First-principles data

AlZn<sub>2</sub>Mn (#123) by r²SCAN -> formation energy from the elements -0.17 eV atom⁻¹
GaAg<sub>2</sub>Ca (#62) by r²SCAN -> ε<sub>2</sub> at 3 eV excluding the intraband (Drude) term 7.8, ε<sub>2</sub> at 5 eV excluding the intraband (Drude) term 4.7
Sc<sub>6</sub>CO<sub>3</sub>N<sub>2</sub> (#12) by r²SCAN -> unscreened free-electron (Drude) plasma energy 5.06 eV, minimum unscreened plasma energy over polarizations 4.78 eV, lowest plasmon energy 1.97 eV, optical transparency window width ΔE above the plasmon 0.63 eV, −ε<sub>1</sub>/ε<sub>2</sub> at 633 nm 0.07, solar absorptance of an opaque sample 46 %
SnFe<sub>2</sub>CaO<sub>6</sub> (#146) by HSE06 -> computed E<sub>g</sub>^dir 3.73 eV, computed electronic band gap E<sub>g</sub> with SOC included 3.57 eV
Mg<sub>2</sub>Fr<sub>2</sub>S<sub>3</sub> (#12) by r2SCAN+rVV10 -> electron effective mass at 11° from the normal to the bc plane 0.26 mₑ, b-axis electron effective mass 0.27 mₑ, electron mass 11° off the c-axis 0.32 mₑ
Mn<sub>8</sub>NbHf<sub>3</sub> (#156) by r²SCAN -> density of states at the Fermi energy including spin-orbit interaction 0.53 per eV per atom, cohesive energy including spin-orbit coupling 4.35 eV atom⁻¹
PtPd<sub>3</sub>La<sub>3</sub> (#44) by r²SCAN -> unscreened plasma frequency 3.07 eV, square root of the mean-square Fermi velocity 3.75 ×10⁵ m/s, ρ·λ 21.4 ×10⁻¹⁶ Ω m², ω<sub>p</sub>,min 3.03 eV, largest principal plasma frequency 3.11 eV, figure of merit ρλ along the optimal transport axis 19.5 ×10⁻¹⁶ Ω m²
Tl<sub>2</sub>BF<sub>8</sub> (#21) by r²SCAN -> density of states at the Fermi energy including spin-orbit interaction 0.14 per eV per atom